According to HSE06, the (10-10) HfRhGe surface (P-62m, #189) (11.3-Å-thick slab) has a computed energy band gap of 0.00 eV.
At the TASK level, BeZnS2 (Pmn21, #31) shows a computed energy band gap of 4.08 eV.
At the PBEsol level, the (010) Pt5Pd4 surface (Immm, #71) (12.4-Å-thick slab) shows a computed energy band gap of 0.00 eV.
At the BEEF-vdW level, NbCu2 (P63/mmc, #194) shows a computed energy band gap of 0.00 eV.
At the HSE06 level, a thin (110)-oriented layer of Y5PdTe4 (about 13 Å thick, orientation given in the ordered crystal's axes, with selenium in place of the outermost tellurium) shows a computed energy band gap of 0.00 eV.
At the HISS level, the (110) tantalum diboride surface (I41/amd, #141) (11.2-Å-thick slab) shows a computed energy band gap of 0.00 eV. Experiment gives bulk TaB2 (phase not stated) a band gap of 0 eV (metallic, no gap).
According to SCAN, the (010) BeHg5Te6 surface (Cm, #8) (13.5-Å-thick slab) has a computed energy band gap of 0.58 eV.
At the PBEsol level, RbPt2S3 (R-3m, #166) shows a computed energy band gap of 1.22 eV.
According to HSEsol, plutonium monobismuthide (Fm-3m, #225) (remark: not the ground state) has a computed energy band gap of 0.00 eV.
At the HSE06 level, the (101) surface of Zr4GeSi (P4/mcc) (6.2 Å film) shows a computed energy band gap of 0.00 eV.
According to PBEsol+DMFT, Ru2Co11NiZn2 (I4/mmm) has a computed energy band gap of 0.00 eV.
At the HSE06 level, the (10-10) SrRuGe3 surface (P63/mmc, #194) (10.6-Å-thick slab) shows a computed energy band gap of 0.00 eV.
At the r2SCAN level, the (001) surface of Cd3O2Cl2 (P21/c) (11.9 Å film) shows a computed energy band gap of 1.99 eV.
At the HSE12 level, the (010) surface of Zn3Se2Te (Cc) (12.3 Å film) shows a computed energy band gap of 2.88 eV.
According to r2SCAN, IrGe (P213) has a computed energy band gap of 0.00 eV. Experimentally, IrGe (B13, MnP type, Pnma) has a band gap of 0 eV (a metal, no gap).
At the HSE06 level, the (110) LaYAg2 surface (Fm-3m, #225) (10.4-Å-thick slab) shows a computed energy band gap of 0.00 eV.
At the r2SCAN level, a thin (0001)-oriented layer of Mg4PdAu2 (about 15 Å thick, orientation given in the ordered crystal's axes, with cadmium in place of the outermost magnesium) shows a computed energy band gap of 0.00 eV.
At the HSE06 level, the (0001) Co3PtNi3 surface (P63/m, #176) (10.2-Å-thick slab) shows a computed energy band gap of 0.00 eV.
According to HSE06, the (110) YPdNiIn surface (F-43m, #216) (9.3-Å-thick slab) has a computed energy band gap of 0.00 eV.
At the PBEsol level, Na5SbO5 (C2/m, #12) shows a computed energy band gap of 1.77 eV.
According to v2-sregTM, LaZnAl (C2/m, #12) has a computed energy band gap of 0.00 eV.
At the HISS level, the (11-20) BaAlSnH surface (P3m1, #156) (11.4-Å-thick slab) shows a computed energy band gap of 0.84 eV.
At the HSE06+D3 level, a sheet of LaHBr2 (P63/mmc) (1 layer) shows a computed energy band gap of 5.19 eV.
At the r2SCAN level, the (001) Pb2SnS3 surface (Immm, #71) (12.4-Å-thick slab) shows a computed energy band gap of 1.03 eV.